DFT results

We ran PBEsol (partly with r2SCAN force constants) + T-matrix and Boltzmann transport on the Zn_Si defect in 4H-silicon carbide in P63mc (4H polytype, 1×10²⁰ cm⁻³ neutral defects on hexagonal Si sites, 2 unpaired electrons each, within the RTA at 300 K) (remark: the same calculation in r2SCAN missed its lab check; leaves out scattering by the defect's spin or reorientation; rough, as its electronic state depends on the k-points; sensitive to a small gap between the defect's levels) and found that its vibrational frequency below which modes carry 50% of the phonon heat flux is 2.5 THz and its mean free path below which phonons carry 50% of the heat is 1500 nm.